Calculated properties

Formula	Space group	System	measured	Functional	Result
tetragonal Be2SiS4	No. 121	-	-	HSE	mean atomic volume 17.0 Å³/atom
YSb	Cmcm	-	YSb (cubic, Fm-3m): density 5.97 g/cm³	GGA-PBEsol	crystallographic density D_x 6.43 g/cm³; E_hull (compound itself excluded from the hull) 149 meV/atom; N(E_F) 0.20 per eV per atom
tetragonal AgGaGe2P4	No. 82	temperature: 300, grain: 50	-	r²SCAN	highest principal lattice thermal conductivity (LTC) at 300 K from an r2SCAN phonon BTE calculation 19.74 W/m-K; average lattice thermal conductivity κ_L at 300 K without isotope scattering (Boltzmann transport equation, r2SCAN) 19.49 W/m-K; Γ_4ph/Γ_total of heat-carrying phonons at 300 K (r2SCAN, BTE) 10.7 %; cutoff MFP giving half of the total lattice thermal conductivity at 300 K by the BTE with the r2SCAN meta-GGA 249.4 nm; aa component of the lattice thermal conductivity tensor at 300 K (BTE with r2SCAN force constants) 19.74 W/m-K; b-axis κ_l at T = 300 K obtained by solving the BTE with the r²SCAN functional 19.74 W/m-K
tetragonal aluminium arsenate (AlAsO4)	No. 109	-	-	HSE	computed minimum vertical gap between the valence and conduction bands 2.90 eV; computed electronic band gap E_g with SOC included 2.90 eV
Ti2VSn	P42/mmc	-	-	DFT-LDA	formation energy per atom -0.23 eV/atom
rhombohedral gallium vanadium oxide (Ga4V2O11)	No. 155	-	-	r2SCAN+D4	mean atomic volume 11.4 Å³/atom
triclinic Hf-Zr-Ti-Pt compound HfZr2TiPt4	No. 1	-	-	r²SCAN	shear modulus of elasticity 56 GPa; modulus of elasticity in tension 154 GPa
monoclinic rubidium tin telluride (Rb2SnTe4)	No. 14	-	-	DD-RSH-CAM with spin-orbit coupling	computed DD-RSH-CAM minimum direct gap minus fundamental gap 0.07 eV